DFT results

The band of the umbrella of GeH3 bonded to Ge (mixed with the umbrella of GeH3 bonded to Si; one mode per cell) at the reacting site after the step Ge2H6(g) → GeH3* + GeH3* (at neighbouring atoms of two dimers in one row (bare Si and bare Ge)) on otherwise H-terminated Si(001)-2×1 (cell covering 2.4 square nanometres) was studied in r2SCAN+rVV10 (remark: the product may have lower forms), where its wave number (harmonic) equals 762 cm^-1 and its vibrational wavenumber in the harmonic approximation with hydrogen exchanged for deuterium equals 547 cm^-1.
B on Si's site next to C on Si's site in alpha-quartz SiO2 (P3221) (charge 0, C1 symmetry, local vibrational mode: the 4th highest of 6) was studied in r2SCAN (remark: its lab check passed, but had no case like this; may lie within the host's longitudinal optical band), where its wave number within the harmonic approximation equals 1269 cm^-1 and its ω_harm (¹²C → ¹³C at the defect's C) equals 1247 cm^-1.
The band of the Al-O stretch of OH bonded to two Al (mixed with the motion of the slab's own bonds; one mode per cell) at the reacting site after the step O-H* + SiCl4 → O-SiCl3* + HCl on hydroxylated α-Al2O3(0001) surface with 15.3 bridging OH groups per nm² (cell covering 1.4 square nanometres) was studied in rev-vdW-DF2 (remark: such values missed their lab check in r2SCAN+rVV10; the product may have lower forms; less sure, as it couples to atoms that were held), where its wave number (harmonic) equals 668 cm^-1.
Within r2SCAN, magnesium replacing silicon (Mg(Si)) in β-silicon nitride (charge 0, Cs symmetry, local vibrational mode: the 4th highest of 6, mostly of atoms other than the defect's Mg, in a phonon gap) (remark: its lab check passed, but had no case like this; a nearby empty level may soften the modes too much) is found to have a wave number within the harmonic approximation of 826 cm^-1, a harmonic vibrational wavenumber after ²⁴Mg → ²⁶Mg substitution of the defect Mg atom of 824 cm^-1 and a ν̃_harm (¹⁴N → ¹⁵N at an N 1.96 Å from the defect Mg) of 810 cm^-1.